Simulation summary

| Crystal | Symmetry | Case | Method | Remark | Result | experimental value |
|---|---|---|---|---|---|---|
| rock-salt sodium hydride | - | - | HSE06@PBE | - | calculated E$_g$ (direct) 5.815 eV | - |
| CaZnO2 | P3m1 | neutral O vacancy (site 5 of 6), 36-atom cell | HSE06@PBE | - | calculated maximum gap around the Fermi energy 1.899 eV; calculated energy of the lowest unoccupied state relative to the highest occupied state 1.633 eV | - |
| rock-salt zinc monoxide | - | (001) surface, 10.7-Å-thick slab | WC | - | ionization potential 5.17 eV | ZnO (P63mc): ionisation energy = 7.3 eV (n-type, depends on adsorbed gases) |
| TiHfN$_2$ | P2/m | - | WC | - | density of states within about 0.4 eV of the Fermi energy 0.407 states/eV per atom | - |
| InGaSSe | R3m | sheet, 1 layer | PBE+D3(BJ) | doubtful | electron affinity 4.47 eV | - |
| Cu2NCl | C2 | - | GGA-PBEsol | doubtful | density of states within about 0.2 eV of the Fermi energy 0.202 states/eV per atom | - |
| NaYbS2 | R-3m | neutral H interstitial, 28-atom cell | GGA-PBEsol | 4f levels left out; 4f moments left out | cell spin magnetic moment 1 μB; maximum site-projected spin moment 0.166 μB | - |
| β-WB | Cmcm | (001) surface, 7.8 Å film | GGA-PBE | - | average nearest-neighbor distance ⟨d$_{NN}$⟩ 2.062 Å; slab thickness d between the centres of the outermost atoms 6.185 Å; shortest interatomic distance d$_{min}$ 1.832 Å | - |